Simulation summary

Q: What does AFQMC on cohesion (against r2SCAN+rVV10) give for B1 strontium oxide?
A: The change in cohesive energy on going from DFT to auxiliary-field QMC is -0.23 eV/atom.

Q: What does AFQMC on cohesion (against r2SCAN) give for γ-copper(I) bromide?
A: The change in cohesive energy on going from DFT to auxiliary-field QMC is 0.05 eV/atom.

Q: What does AFQMC on cohesion (against r2SCAN) give for TlF3 (thallium(III) fluoride) (R-3c)?
A: The change in cohesive energy on going from DFT to auxiliary-field QMC is -0.05 eV/atom.

Task: estimate the AFQMC on cohesion (against r2SCAN) result for TlKO2 (R-3m).
Answer: change in cohesive energy on going from DFT to auxiliary-field QMC 0.05 eV/atom

Task: estimate the AFQMC on cohesion (against r2SCAN+rVV10) result for anti-Ruddlesden–Popper Ca4As2O (I4/mmm).
Answer: change in cohesive energy on going from DFT to auxiliary-field QMC -0.39 eV/atom

Task: estimate the AFQMC on cohesion (against r2SCAN) result for Al2SiO2N2 (P2_1/m).
Answer: change in cohesive energy on going from DFT to auxiliary-field QMC 0.02 eV/atom

Task: estimate the AFQMC on cohesion (against r2SCAN) result for chalcopyrite BeCN2.
Answer: change in cohesive energy on going from DFT to auxiliary-field QMC -0.03 eV/atom

Task: estimate the AFQMC on cohesion (against r2SCAN) result for hexagonal lithium phosphide (P6_3/mmc).
Answer: change in cohesive energy on going from DFT to auxiliary-field QMC 0.09 eV/atom

Task: estimate the AFQMC on cohesion (against r2SCAN) result for RbOH·H2O (Cmc2_1).
Answer: change in cohesive energy on going from DFT to auxiliary-field QMC 0.01 eV/atom

Task: estimate the AFQMC on cohesion (against r2SCAN+rVV10) result for anti-K2NiF4-type Ca4Sb2O.
Answer: change in cohesive energy on going from DFT to auxiliary-field QMC -0.32 eV/atom

Task: estimate the AFQMC on cohesion (against r2SCAN+rVV10) result for clinocervantite (antimony tetroxide).
Answer: change in cohesive energy on going from DFT to auxiliary-field QMC -0.15 eV/atom

Q: What does AFQMC on cohesion (against r2SCAN) give for CaGe(BO3)2 (R-3)?
A: The change in cohesive energy on going from DFT to auxiliary-field QMC is -0.06 eV/atom.

Task: estimate the AFQMC on cohesion (against r2SCAN) result for alpha-cristobalite aluminum phosphate.
Answer: change in cohesive energy on going from DFT to auxiliary-field QMC -0.03 eV/atom

Q: What does AFQMC on cohesion (against r2SCAN) give for AlSrGeH (P3m1)?
A: The change in cohesive energy on going from DFT to auxiliary-field QMC is -0.03 eV/atom.

Q: What does AFQMC on cohesion (against r2SCAN+rVV10) give for KRbS (Pnma)?
A: The change in cohesive energy on going from DFT to auxiliary-field QMC is -0.09 eV/atom.

Q: What does AFQMC on cohesion (against r2SCAN) give for CsRb2As (Fm-3m)?
A: The change in cohesive energy on going from DFT to auxiliary-field QMC is 0.04 eV/atom.